Calculated properties

Y2Ni2Ga7Ge (I4mm) by r²SCAN → mean absorption cross section per unit volume of a small sphere in water at wavelengths from 700 to 1350 nm 4.6 μm² per μm³, mean absorption cross section per unit volume of a small sphere in water at wavelengths from 400 to 700 nm 12.0 μm² per μm³
ZrRu<sub>2</sub>Zn (Fm-3m, cubic) by r2SCAN+rVV10 → mean absorption cross section per unit volume of a small sphere in water at wavelengths from 700 to 1350 nm 5.1 μm² per μm³, mean absorption cross section per unit volume of a small sphere in water at wavelengths from 400 to 700 nm 13.9 μm² per μm³